Computed values

ordered HfSe0.5Te1.5 (Pm), 2D slab, 1-layer / HISS / IP: 5.26 eV
TiTaIr2 (P4/mmm), (110) facet, film 4.1 angstroms in thickness / PBEsol+DMFT / calculated bandgap: 0.00 eV
Nb6Mn5Ru (Immm), neutral niobium-site vacancy (VNb) (next to 7 Mn, 6 Nb and 1 Ru), 24-atom host supercell, chemical potentials taken from the elemental phases / DFT-PBEsol / formation enthalpy: 3.44 eV
Pd5Ag2Te (I4mm), neutral silver-site vacancy (VAg), simulation box of 32 atoms / DFT-PBEsol / average DOS within approximately ±0.4 eV of the Fermi level: 0.497 states/eV per atom
CuInSiTe4 (I-4), substitutional cadmium on the indium site (CdIn), 1 of 5 replaced / r2SCAN+SOC (remark: doubtful: it includes the strain energy of another functional's geometry) / energy of substitution: 0.37 eV
Ba3In2Bi4 (C2/m) / DFT-r2SCAN / average volume per atom: 39.2 A^3/atom
ordered Zr0.5Ti0.5Mn2 (P-3m1), (10-10) facet, film 12.4 angstroms in thickness / CHGNet 0.3.0 (machine-learned potential) / surface formation energy: 1.81 J m-2
Sc4Ga2O, slab model of the (100) surface, slab thickness of about 8 Å, indexed in the ordered cell, Sc atoms nearest the surface replaced with Lu / DFT-PBEsol / average DOS within approximately ±0.2 eV of the Fermi level: 0.690 states/eV per atom
ZrNiInSe3 (Cmcm), neutral nickel on the zirconium site (NiZr), 36-atom host supercell, chemical potentials taken from the elemental phases / optB88-vdW (remark: doubtful: it includes the strain energy of another functional's geometry) / formation enthalpy: 4.38 eV
Y3LaO6 (R-3) / TM / effective mass of electrons: 0.47 mₑ
La2Au7Al3 (P2/m), substitutional gallium on the aluminum site (GaAl) (next to 2 Al and 6 Au), 1 of 6 replaced / vdW-DF-C09 (remark: doubtful: it includes the strain energy of another functional's geometry) / energy of substitution: 0.27 eV
SrPd4Bi2 (P42/mnm) / DFT-PBEsol / bulk modulus: 99 GPa